With r2SCAN+DMFT at 600 K with a fixed double counting, we obtain for TiV4W3 in P-4m2, No. 115 (double counting: fixed, bands: r2scan, kelvin: 600) a share of the density of states projected onto magnetic ions at the poorer gap edge in dynamical mean-field theory (0 if there is no gap or a wide band sets it) of 0.00 %.